First-principles data

1. SrCd<sub>2</sub>As<sub>2</sub> [#164]: DFT-PBEsol lowest optical phonon at the zone centre (negative if imaginary) 61.85 cm⁻¹
2. ordered In<sub>0.5</sub>Al<sub>0.5</sub>P<sub>0.5</sub>As<sub>0.5</sub> [#25]: PET-OMAD-S (machine-learned potential) lowest optical phonon at the zone centre (negative if imaginary) 73.61 cm⁻¹
3. Mg3PAs [Pmm2]: DFT (LDA) lowest optical phonon at the zone centre (negative if imaginary) 105.4 cm⁻¹
4. half-Heusler titanium cobalt antimonide [#216], at p = 2 GPa: LDA+U+SOC lowest optical phonon at the zone centre (negative if imaginary) 250.5 cm⁻¹
5. CoPtCu<sub>2</sub> [#47]: SevenNet-0 (machine-learned potential) (remark: doubtful: it relaxed to a cell whose proportions differ from the given one's by over 8%) lowest optical phonon at the zone centre (negative if imaginary) 76.26 cm⁻¹
6. ScYAl<sub>2</sub>O<sub>6</sub> [#164]: DFT (r2SCAN) lowest optical phonon at the zone centre (negative if imaginary) 126.1 cm⁻¹
7. BaSrTi2O6 [Fm-3m], -3% uniaxial strain along [111]: CHGNet 0.3.0 (machine-learned potential) lowest optical phonon at the zone centre (negative if imaginary) -147.2 cm⁻¹
8. GeS (germanium(II) sulfide), 2D form: PET-OMat-S (machine-learned potential) lowest optical phonon at the zone centre (negative if imaginary) 87.86 cm⁻¹
9. In3Te4 [Fd-3m]: DFT-PBEsol lowest optical phonon at the zone centre (negative if imaginary) 16.62 cm⁻¹
10. ordered GaTe<sub>0.25</sub>Se<sub>0.75</sub> [#156], uniaxial strain ∥ [0001]: +1%, transverse dimensions constant: SevenNet-0+D3(BJ) (machine-learned potential) lowest optical phonon at the zone centre (negative if imaginary) 17.24 cm⁻¹
11. VWO<sub>5</sub> [#107]: PET-OMat-S (machine-learned potential) lowest optical phonon at the zone centre (negative if imaginary) -556.2 cm⁻¹
12. HgF2 [Fm-3m], at 2.5 GPa: PBE+D3(BJ) lowest optical phonon at the zone centre (negative if imaginary) 198.7 cm⁻¹, birefringence (extraordinary less ordinary index) 0.000
13. K<sub>4</sub>Ag<sub>2</sub>AsBi [#38], (001)-plane biaxial strain: -1.5%: DFT-PBEsol lowest optical phonon at the zone centre (negative if imaginary) 53.47 cm⁻¹
14. Rb2PdC2 [P-3m1], on the lattice of K2PdC2: DFT-PBEsol lowest optical phonon at the zone centre (negative if imaginary) 45.64 cm⁻¹, mean electronic relative permittivity 5.387, long-wavelength refractive index (mean over directions) 2.321
15. Na<sub>2</sub>LiFeF<sub>6</sub> [#164]: DFT-PBE lowest optical phonon at the zone centre (negative if imaginary) -116.9 cm⁻¹
16. gamma-vanadium dihydride: DFT-PBEsol lowest optical phonon at the zone centre (negative if imaginary) 1203 cm⁻¹
17. L10 iron platinum [#123], (001)-plane biaxial strain: +1.5%: DFT-PBEsol lowest optical phonon at the zone centre (negative if imaginary) 167.2 cm⁻¹
18. Y<sub>6</sub>ZnGaC<sub>2</sub> [#225]: PET-MAD-S 1.6 (machine-learned potential) lowest optical phonon at the zone centre (negative if imaginary) -59.90 cm⁻¹
19. Ge<sub>3</sub>HfSn<sub>2</sub>S<sub>9</sub> [#65]: PET-OMat-S (machine-learned potential) lowest optical phonon at the zone centre (negative if imaginary) -215.1 cm⁻¹
20. CdS [P63mc], on the lattice of CdSe: PBE+D3 lowest optical phonon at the zone centre (negative if imaginary) 45.37 cm⁻¹
21. LiAg<sub>2</sub>P [#225]: SevenNet-l3i5 (machine-learned potential) lowest optical phonon at the zone centre (negative if imaginary) -81.37 cm⁻¹
22. CoB (cobalt monoboride) [#63]: rev-vdW-DF2 lowest optical phonon at the zone centre (negative if imaginary) 188.5 cm⁻¹
23. Hf<sub>2</sub>CN [#123]: PET-MAD-S 1.6 (machine-learned potential) lowest optical phonon at the zone centre (negative if imaginary) 136.4 cm⁻¹
24. sobolevskite (PdBi), constrained to the PdTe lattice: PET-OMat-S (machine-learned potential) lowest optical phonon at the zone centre (negative if imaginary) 91.33 cm⁻¹
25. gamma-dimagnesium silicate, [001], [110] shear strain component = +5.4%: r2SCAN+D4 lowest optical phonon at the zone centre (negative if imaginary) 205.7 cm⁻¹
26. Mg<sub>3</sub>SeTe<sub>2</sub> [#44], (010)-plane biaxial strain: +2.25%: DFT (LDA) lowest optical phonon at the zone centre (negative if imaginary) 51.88 cm⁻¹
27. willemite-II trisilicon tetranitride, +2% uniaxial strain parallel to [111]: PET-OMAD-S (machine-learned potential) lowest optical phonon at the zone centre (negative if imaginary) 261.6 cm⁻¹
28. CsTlIBr [#123]: DFT (LDA) lowest optical phonon at the zone centre (negative if imaginary) -42.40 cm⁻¹
29. NbP (niobium monophosphide) [#187]: PET-MAD-S 1.6 (machine-learned potential) lowest optical phonon at the zone centre (negative if imaginary) 346.0 cm⁻¹
30. PTaO<sub>4</sub> [#63], constrained to the PVO<sub>4</sub> lattice: DFT-PBE lowest optical phonon at the zone centre (negative if imaginary) -229.3 cm⁻¹
31. RbScH4 [I-4m2]: MACE-MPA-0+D3(BJ) (machine-learned potential) lowest optical phonon at the zone centre (negative if imaginary) -232.7 cm⁻¹
32. rock salt niobium(IV) carbide [#225], (111)-plane biaxial strain: -4.5%: MEAM (force field) lowest optical phonon at the zone centre (negative if imaginary) 458.9 cm⁻¹